With DFT-r2SCAN, we obtain for trigonal Y3AsTe2 in P-3m1 a lattice constant a of 4.247 Å, a lattice constant c of 10.66 Å, a density of 5.953 g/cm³, a mean distance to the nearest neighbour of 2.974 Å, a shortest distance from As to its first shell of neighbours of 2.876 Å and a longest distance from As to its first shell of neighbours of 2.876 Å. Calculations on trigonal silver aluminium selenide (AgAlSe2) in P3m1 (ε_[1-100] = -0.75%, uniaxial) with DFT-HSE06 (remark: without LO-TO splitting) yield a highest zone-center phonon frequency of 370 cm-1. With DFT-PBEsol, we obtain for BaCaCd2Ag2 in P-3m1 (remark: without LO-TO splitting) a highest zone-center phonon frequency of 170 cm-1. Measurements on GeO2 (rutile, P42/mnm) find an optical gap of 5.35 eV (direct-allowed transition). With CAM-B3LYP, we obtain for orthorhombic germania (GeO2) in Ima2 a calculated smallest direct gap of 9.040 eV.